At the HSE06 level, monoclinic SrRh2SiGe (Cm) shows a DOS within ~0.4 eV of EF of 0.235 states/eV per atom.